Computed values

When C14 NbCo2 in P63/mmc is calculated with DFT (r2SCAN), the log moment slope with log volume is 1.51 and the hydrostatic bulk modulus is 193 GPa.
When C12H16N2O6S2 in P21/c is calculated with r2SCAN+rVV10, the electrons per atom (filled shells, C 2p) is 2.9, the band centre from the valence band top (filled shells, C 2p) is -4.75 eV, the electrons per atom (filled shells, H 1s) is 0.6, the band centre from the valence band top (filled shells, H 1s) is -6.20 eV, the electrons per atom (filled shells, O 2p) is 4.9 and the band centre from the valence band top (filled shells, O 2p) is -3.26 eV.
When CaRh6Se8 in R-3, no. 148 is calculated with DFT (r2SCAN), the nearest neighbours (Rh–Se) is 2.42 Å and the nearest neighbours (Ca–Se) is 2.85 Å.
We ran DFT (r2SCAN) on BaPd2InAl in P4/nmm and found that its mean Bader charge (Ba) is 1.26 e, its mean Bader charge (Pd) is -1.41 e, its mean Bader charge (In) is 0.20 e and its mean Bader charge (Al) is 1.36 e.
We ran DFT (r2SCAN) on Ag3O2(SeO4) in Cmc21 and found that its net moment is 0.00 μB/atom.
When Sr2Cu4Zn5 in C2/m is calculated with DFT (r2SCAN), the mean Bader charge (Sr) is 1.36 e, the mean Bader charge (Cu) is -0.49 e and the mean Bader charge (Zn) is -0.15 e.
When As5Ca8I in I-4, no. 82 is calculated with hybrid DFT (HSE06), the calculated band gap is 2.22 eV.
When Yb4Rh7Sb6 in Im-3m is calculated with DFT (r2SCAN), the mean Bader charge (Yb) is 1.47 e, the mean Bader charge (Rh) is -0.71 e and the mean Bader charge (Sb) is -0.15 e.